Simulation summary

formula	symmetry	case	theory	remark	lowest resonance frequency in phonon scattering from the phase shifts, including broad resonances [THz]
GaN (gallium(III) nitride)	-	point defect Ni<sub>i</sub>, q = +2, spin state 2S = 2	r2SCAN + T-matrix	not checked against measurements; the defect's scattering is probably a little low; a charged defect's resonance can depend on the cell's size; leaves out scattering by the defect's spin or reorientation	3.4
AlN (aluminium nitride)	-	point defect Pt<sub>i</sub>, neutral charge state	PBEsol (partly with r2SCAN force constants) + T-matrix	not checked against measurements	1.6
bixbyite indium sesquioxide	#206	point defect Rh<sub>In</sub>, In site with S<sub>6</sub> symmetry, neutral charge state	HSE06 (partly with r2SCAN force constants) + T-matrix	not checked against measurements	4.7
diamond (carbon)	-	point defect Mg<sub>C</sub>, q = +1, spin state 2S = 3	HSE06 (partly with r2SCAN force constants) + T-matrix	not checked against measurements; leaves out scattering by the defect's spin or reorientation; from a small supercell, whose images affect the defect strongly	5.9
alpha-aluminium oxide	#167	point defect As<sub>Al</sub>, defect charge of +2	PBEsol (partly with r2SCAN force constants) + T-matrix	not checked against measurements; the defect's scattering is probably a little low; a charged defect's resonance can depend on the cell's size	10
Si (elemental silicon)	-	point defect Hf<sub>Si</sub>, charge state 0, optimized geometry with off-center Hf	r2SCAN + T-matrix	not checked against measurements	1.2
GaAs (gallium(III) arsenide)	-	point defect Cr<sub>Ga</sub>, q = -1, spin state 2S = 4	HSE06 (partly with r2SCAN force constants) + T-matrix	not checked against measurements; the defect's scattering is probably a little low; a charged defect's resonance can depend on the cell's size; leaves out scattering by the defect's spin or reorientation; rough, as its electronic state depends on the k-points	1.2
ZnInGaO<sub>4</sub> (IGZO)	#160	point defect Ta<sub>Zn</sub>, ordered host, defect in charge state +3	r2SCAN + T-matrix	not checked against measurements; the defect's scattering is probably a little low; a charged defect's resonance can depend on the cell's size; the real, disordered material conducts heat much less well	1.9